Computed values

monoclinic Na3LiSr2Se4 (space group Cm, #8) was studied in r2SCAN+rVV10, where its electron effective mass m* equals 0.25 m_0. Within HSE03, RbTlAu2Te2 (space group C2/m) is found to have a computed band gap of 0.0 eV.